DFT results

Within HISS, the (110) surface of VPtGa (I4mm) (9.8 Å film) (remark: doubtful: it includes the strain energy of another functional's geometry) is found to have a surface energy of 1.87 J/m2. The (001) surface of TaNb2W8 (C2/m) (20.6 Å film) was studied in PET-OMat-S (machine-learned potential), where its surface energy equals 3.25 J/m2. The (11-20) surface of CuAlF6 (R-3) (7.3 Å film) was studied in DFT (r2SCAN), where its surface energy equals 0.98 J/m2. The (11-20) surface of WRuNiSi3 (R3m) (5.8 Å film) was studied in BEEF-vdW (remark: doubtful: it includes the strain energy of another functional's geometry), where its surface energy equals 1.87 J/m2. The (001) surface of Ca5Pt2 (C2/c) (3.7 Å film) was studied in DFT (PBEsol), where its surface energy equals 0.73 J/m2. Within DFT (r2SCAN), the (100) surface of BaRuP (P4/nmm) (6.0 Å film) is found to have a surface energy of 1.04 J/m2. Within hybrid DFT (HSE06), the (010) surface of B4NP2As (Cm) (4.6 Å film) (remark: doubtful: it includes the strain energy of another functional's geometry) is found to have a surface energy of 1.07 J/m2. Within MACE-MPA-0 (machine-learned potential), the (100) surface of EuRh2Ge2 (I4/mmm) (8.2 Å film) is found to have a surface energy of 1.21 J/m2. The (001) surface of V3CrMn (Cmcm) (6.1 Å film) was studied in DFT-LDA (remark: doubtful: it includes the strain energy of another functional's geometry), where its surface energy equals 3.58 J/m2. Within optB88-vdW, the (100) surface of Ca2Pt2Pd2P3 (I-4m2) (4.1 Å film) (remark: doubtful: it includes the strain energy of another functional's geometry) is found to have a surface energy of 1.32 J/m2. The (010) surface of TaNb2 (Cmmm) (20.8 Å film) was studied in DFT-LDA (remark: doubtful: it includes the strain energy of another functional's geometry), where its surface energy equals 2.56 J/m2. The (110) surface of La3GaO (P4/mmm) (10.7 Å film) was studied in DFT (PBEsol), where its surface energy equals 0.77 J/m2. Within DFT (r2SCAN), the (11-20) surface of CaScBi2 (R-3m) (12.7 Å film) is found to have a surface energy of 0.62 J/m2. The (11-20) surface of MgCdSeTe (R3m) (8.8 Å film) was studied in HISS+SOC (remark: doubtful: it includes the strain energy of another functional's geometry), where its surface energy equals 0.33 J/m2. The (11-20) surface of In3Al2N4As (R3m) (5.3 Å film) was studied in DFT (r2SCAN), where its surface energy equals 1.15 J/m2. The (11-20) surface of Ga5PAs3Sb (R3m) (4.0 Å film) was studied in HISS (remark: doubtful: it includes the strain energy of another functional's geometry), where its surface energy equals 0.54 J/m2. The (100) surface of PdZrSb2 (P4/nmm) (8.5 Å film) was studied in PET-OMAD-S (machine-learned potential), where its surface energy equals 1.01 J/m2. The (11-20) surface of Pt3Ag (R-3m) (8.3 Å film) was studied in r2SCAN+SOC (remark: doubtful: it includes the strain energy of another functional's geometry), where its surface energy equals 1.93 J/m2. Within DFT (r2SCAN), the (001) surface of LiGaSi2O6 (C2/c) (7.4 Å film) is found to have a surface energy of 1.57 J/m2. The (110) surface of RuIr5 (P4/mmm) (5.7 Å film) was studied in mBEEF (remark: doubtful: it includes the strain energy of another functional's geometry), where its surface energy equals 3.27 J/m2. Within DFT-LDA, the (010) surface of CsAsH (C2/m) (11.3 Å film) (remark: doubtful: it includes the strain energy of another functional's geometry) is found to have a surface energy of 0.43 J/m2. The (100) surface of LaS2 (Pnma) (8.0 Å film) was studied in DFT (r2SCAN), where its surface energy equals 0.60 J/m2. Within vdW-DF3-opt1, the (0001) surface of D024 ZrPd3 (20.7 Å film) (remark: doubtful: it includes the strain energy of another functional's geometry) is found to have a surface energy of 1.99 J/m2. Within DFT (r2SCAN), the (101) surface of LaIrSbO (P4/nmm) (7.6 Å film) is found to have a surface energy of 0.99 J/m2.